Within r2SCAN+rVV10, trifluoroacetylacetone (enol) adsorbed on bare Mo(110) (coverage 0.89 per nm², intact) is found to have a total Bader charge summed over the adsorbate atoms, net of nuclear charge of -1.52 e and a work function change upon adsorption of -0.63 eV.
Within r2SCAN+rVV10, SiH3(NMe2) adsorbed on Ir(111), with a quarter layer of O in fcc hollows (2×2) (0.98 intact molecules per nm²) (remark: at best metastable, as a reacted form is lower in r2SCAN+rVV10) is found to have a total Bader charge summed over the adsorbate atoms, net of nuclear charge of 0.24 e and a work function change upon adsorption of -1.13 eV.
Within rev-vdW-DF2, Al(CH3)Cl on Rh(211) (remark: some starts fell apart, so it may be short-lived) is found to have a q_Bader(ads) of 0.95 e, a work function shift on adsorption at 1 adsorbate per 1.07 nm² of -0.20 eV and a maximum harmonic vibrational wavenumber of the adsorbate of 3007 1/cm.
N2 adsorbed on α-cristobalite SiO2(101) with 4.9 Si-CH3 per nm² (coverage 0.61 per nm², intact) was studied in r2SCAN+rVV10, where its total Bader charge summed over the adsorbate atoms, net of nuclear charge equals -0.01 e and its adsorption-induced vacuum level shift equals 0.00 eV.